Simulation summary

Calculations on Ta5Zn2Li6Sb5O30 [P1] with DFT-r2SCAN yield a modulus of elasticity in shear of 106 GPa and an elastic modulus (E) of 258 GPa. With r2SCAN+rVV10, we obtain for Pb4Bi3 [P63/m] a modulus of elasticity in shear of 7 GPa and an elastic modulus (E) of 19 GPa. With DFT-r2SCAN, we obtain for SnCdAgLiSe4 [I-4] a modulus of elasticity in shear of 13 GPa and an elastic modulus (E) of 36 GPa. Calculations on Cu4MgLi7Ge3Si [R3m] with r2SCAN+rVV10 yield a modulus of elasticity in shear of 46 GPa and an elastic modulus (E) of 113 GPa. Calculations on PbHfLuC [P63mc] with DFT-PBEsol yield a modulus of elasticity in shear of 75 GPa and an elastic modulus (E) of 184 GPa. With r2SCAN+rVV10, we obtain for ZrSe2O6 [P21/c] a modulus of elasticity in shear of 19 GPa and an elastic modulus (E) of 50 GPa. With DFT-r2SCAN, we obtain for Mn6Cu2LiTe9 [Pmmn] a modulus of elasticity in shear of 6 GPa and an elastic modulus (E) of 17 GPa. With r2SCAN+D4, we obtain for alpha-GeSe [Pnma] a modulus of elasticity in shear of 20 GPa and an elastic modulus (E) of 47 GPa. With DFT (LDA), we obtain for Hg3Ag [P-6m2] a modulus of elasticity in shear of 12 GPa and an elastic modulus (E) of 35 GPa. Calculations on Ac2O3 [C2/m] with DFT-PBEsol yield a modulus of elasticity in shear of 39 GPa and an elastic modulus (E) of 104 GPa. Calculations on Y3N2Cl [P63/mmc] with DFT-r2SCAN yield a modulus of elasticity in shear of 68 GPa and an elastic modulus (E) of 167 GPa. With DFT-r2SCAN, we obtain for cubic TaKO3 a modulus of elasticity in shear of 136 GPa and an elastic modulus (E) of 336 GPa. When it is measured, the shear modulus is 124 GPa and the Young's modulus is 316 GPa. Calculations on V2U2C3 [C2/m] with DFT-r2SCAN yield a modulus of elasticity in shear of 132 GPa and an elastic modulus (E) of 319 GPa. Calculations on Y5As4Se [I4/m] with DFT-r2SCAN yield a modulus of elasticity in shear of 58 GPa and an elastic modulus (E) of 140 GPa. With DFT-r2SCAN, we obtain for PdLi2Si [P42/mmc] a modulus of elasticity in shear of 42 GPa and an elastic modulus (E) of 110 GPa. Calculations on TiSc3N3 [Cm] with DFT-PBEsol yield a modulus of elasticity in shear of 126 GPa and an elastic modulus (E) of 304 GPa. With DFT-r2SCAN, we obtain for GaAsO4 [Cmmm] a modulus of elasticity in shear of 126 GPa and an elastic modulus (E) of 317 GPa. Calculations on Sn12Zn2K4Ge9 [P42/mmc] with DFT-r2SCAN yield a modulus of elasticity in shear of 26 GPa and an elastic modulus (E) of 65 GPa. With r2SCAN+U, we obtain for Fe2Pt2O7 [P-1] a modulus of elasticity in shear of 69 GPa and an elastic modulus (E) of 183 GPa. Calculations on AlBe2CdCuTe5 [P1] with r2SCAN+rVV10 yield a modulus of elasticity in shear of 28 GPa and an elastic modulus (E) of 72 GPa. With DFT-r2SCAN, we obtain for GaInAu [R-3m] a modulus of elasticity in shear of 18 GPa and an elastic modulus (E) of 50 GPa. Calculations on ordered Mg0.5Zn0.5Ru [I4/mmm] with DFT-r2SCAN yield a modulus of elasticity in shear of 45 GPa and an elastic modulus (E) of 122 GPa. With DFT-r2SCAN, we obtain for GaAl3N4 [Pm] a modulus of elasticity in shear of 127 GPa and an elastic modulus (E) of 317 GPa. Calculations on AlGaAuCuTe4 [I-4] with r2SCAN+rVV10 yield a modulus of elasticity in shear of 24 GPa and an elastic modulus (E) of 63 GPa.